A surface Si atom (bonded to 3 Si, and to Al of the adsorbate; 0.1 Å below the adsorbate-free surface's top heavy atom; one of 2 alike) beside reacted AlEt3 (split into C4H10Al (on Si) and C2H5 (on Si)) on p(2×2) asymmetric-dimer reconstruction of clean Si(100) (adsorbate coverage of 0.85 per nm²) was studied in PBEsol ΔSCF on r2SCAN+rVV10 geometries (remark: its lab check passed, but had no case like this; other products may be lower), where its Si 2p3/2 core ionization energy (relative to the vacuum level of the surface with no adsorbate, calibrated using one experimental peak) equals 103.82 eV and its EB(Si 2p3/2) − EB(substrate Si 2p3/2) equals -0.52 eV.

a (001) superlattice of anatase TiO2 and SiO2 (3 and 1 cation planes in turn, stress-free, space group C2, the ideal anatase cell's axes a ≤ b) was studied in DFT (LDA) (remark: the same calculation in r2SCAN+rVV10 missed its lab check), where its polar soft-mode frequency ωSM along a equals 468 1/cm, its soft-mode frequency along the b axis equals 468 1/cm, its polar soft-mode frequency ωSM along c equals 451 1/cm, its relative weight of the soft mode in the phonon part of the permittivity (E ∥ a) equals 0.18, its ratio of the soft-mode dielectric strength to the ionic permittivity along b equals 0.18 and its fractional soft-mode contribution to ε_ion along c equals 0.67.

The reaction HfCp(NMe2)3 → C11H22HfN3* + H* (by C-H scission; HfCp(NMe2)3 = (cyclopentadienyl)tris(dimethylamido)hafnium) at a full inhibitor layer of butanoic acid (bound by nPrCOOH → C4H7O* + O* + ½ H2; 4.0 per nm²) on bare W(110) (1.48 nm² cell) was studied in rev-vdW-DF2//r2SCAN+rVV10 (remark: not checked against measurements), where its transition-state energy relative to the separated reactants equals 0.18 eV, its Ea from the adsorbed state equals 1.05 eV and its transition-state energy difference between the inhibited and uninhibited surfaces (inhibited − uninhibited, each at its best site) equals 2.85 eV.

Within transition-state theory on ωB97M-V//r2SCAN+rVV10, tricarbonyl(trimethylenemethane)ruthenium adsorbed on a full inhibitor layer of trimethoxy(propyl)silane (bound by Si(nPr)(OMe)3 + H* → SiC5H13O2* + CH4O; 2.8 per nm²), less one molecule per cell, on amorphous SiO2 with 4.1 OH per nm² (1.45 nm² cell, gas at 10 Pa) (remark: not checked against measurements; one patch of a glass that a learned potential made; the slab has a lower form; with estimated vibrations) is found to have a log₁₀ of the equilibrium fractional surface coverage of the undissociated molecule at 250 °C, reactions excluded of -6.0.